First-principles data

Formula, Space group, Method, Remark, ΔH_mix relative to CBiO3 (R-3m) and CSbO3 (R-3m) [meV atom⁻¹]
C2BiSbO6, "R3m, no. 160", HSE06+D3, doubtful: the cell and its end members may not have kept one structure, 0.823